First-principles data

## clean Cu(100) single-crystal surface, ordered monolayer of the amine C4H11N (R-NH2 → RNH2*, R = butyl), 4.51 × 10¹⁴ molecules/cm², 2 per cell
BEEF-vdW on rev-vdW-DF2 geometries results
remark: not checked against measurements
work function Φ of the uncoated substrate: 4.73 eV

## clean Mo(110) single-crystal surface, ordered monolayer of the phosphonic acid C6H7O3P (R-PO(OH)2 → RPO3H* + ½ H2, R = phenyl), 3.58 × 10¹⁴ molecules/cm², 1 per cell
optB88-vdW on rev-vdW-DF2 geometries results
remark: not checked against measurements; noisy by about 0.05 eV
work function Φ of the uncoated substrate: 4.84 eV